DFT results

* reduced-density amorphous InGaZnO4 (ρ = 5.24 g cm⁻³), O atom (bonded to 3 In and 1 Zn; 3.10 Å from the defect) at an O vacancy holding one H (charge +1; as H on metal; the missing O was bonded to 1 In, 1 Ga and 1 Zn; nearest metals Ga at 1.5 Å, Zn at 2.4 Å, In at 3.3 Å, Zn at 3.4 Å and Zn at 3.4 Å): LAK on r2SCAN geometries (remark: such values missed their lab check; a learned potential made the glass) ¹⁷O NMR quadrupolar coupling parameter C_Q 4.65 MHz